{"compound": "Au2Sn3Pb", "space_group": "#115", "method": "LDA", "remark": "doubtful: it includes the strain energy of another functional's geometry", "energy relative to the ordered Pn-3m structure [meV atom⁻¹]": -4.550}
{"compound": "Au2ZnGa3", "space_group": "#132", "method": "optB88-vdW", "remark": "doubtful: it includes the strain energy of another functional's geometry", "energy relative to the ordered Pn-3m structure [meV atom⁻¹]": -0.983}